r2SCAN+U predicts that MnCrI5 (space group I-4) has a calculated band gap E_g of 0.0 eV.
r2SCAN predicts that La2AlO3N (space group Cmcm) has a crystal density of 6.69 g/cc, a ΔE vs. competing phases of 54 meV/atom and a cohesive energy E_c of 6.58 eV per atom.